r²SCAN predicts that Sr(OH)I [Pnma] has a compression modulus of 26 GPa.
r2SCAN+rVV10 gives PdSSe [P3m1] a shortest Pd–S distance of 2.43 Å and a shortest Pd–Se distance of 2.49 Å.
HSE06 predicts that C12H8N2O4Pd [P21/c] has a theoretical bandgap of 3.53 eV.
r2SCAN with spin–orbit coupling gives AcBrH2O2 [P21/m] a spin splitting of the valence band of 0.00 meV, a valence-band spin-splitting constant of 0.00 eV Å, a conduction-band spin splitting of 0.00 meV and a linear spin-splitting coefficient of the conduction band of 0.00 eV Å.